Computed values

Calculations on NaAgAl₂Se₄ in I-4, No. 82 with AM05 (remark: doubtful: it includes the strain energy of another functional's geometry) yield a ΔE_mix vs. I-42d AgAlSe₂ and I-42d NaAlSe₂ of 16.32 meV/atom.

Calculations on BaPtAuBiSb in P21/m with PET-OMat-S (machine-learned potential) yield an isotropic shear modulus μ (Hill approximation) of 22.62 GPa, a polycrystalline Young's modulus (Hill) of 60.83 GPa, a Poisson's ratio (Voigt–Reuss–Hill average) of 0.345, an aggregate compressional wave velocity V_P of 3.009 km/s, a transverse sound velocity v_t of the polycrystalline aggregate of 1.465 km/s and a Debye temperature from elastic constants of 163.1 K.

Calculations on the Ca₃Mg₂In₂(010) surface in Immm, No. 71 (10.0 Å thick film) with HSE06 (remark: doubtful: it includes the strain energy of another functional's geometry) yield an E_surf of 0.81 J/m2.

Calculations on a Ge-for-C substitution in Ni₃ZnC in Pm-3m, No. 221 (1 out of 8) with r2SCAN+rVV10 (remark: doubtful: it includes the strain energy of another functional's geometry) yield a substitutional energy of 1.37 eV.

With PET-MAD-S 1.6 (machine-learned potential), we obtain for an In-for-Au substitution in BaAuSn₃ in I4mm, No. 107 (1 out of 5) a substitutional energy of 0.98 eV.

With r²SCAN, we obtain for Pd substituting for Ir (14-fold site) in Mg2Ir5ZnB2 in P4/mbm (1 in 20) a lattice parameter along the a axis of 9.399 angstrom, a c-axis lattice parameter of 2.919 angstrom, an avg. dopant–NN distance (2 neighbors) of 2.247 angstrom and a change in average atomic volume of 0.196 %.

Calculations on the CsAuClF₂(010) surface in C2/m, No. 12 (9.8 Å thick film) with HSEsol yield a calculated E_gap of 2.43 eV.

Calculations on a neutral Cu-site vacancy in Ni₂CuAl₃ in P2₁/m, No. 11 (24-site supercell, all Δμ = 0 relative to the elemental phases) with WC (remark: doubtful: it includes the strain energy of another functional's geometry) yield a defect formation energy of 0.33 eV.